First-principles data

Compound; Symmetry; Theory; Result
hafnium (Hf); Ibam; r2SCAN; "average DOS within approximately ±0.2 eV of the Fermi level 0.821 states/eV per atom; structural energy difference ΔE relative to the hcp phase 37.05 meV atom⁻¹"
Hf2SnSe6; P-3m1; vdW-DF; volume per atom 28.8 Å3/atom